DFT results

monoclinic hafnium(IV) oxide
functional: GLLB-SC
calculated band gap in GLLB-SC: 7.00 eV
lab value: band gap = 5.7 eV (monoclinic)